- rutile F2Ni, -0.8% biaxial strain in the (001) plane: PBE+U net magnetization 0.00 μB per atom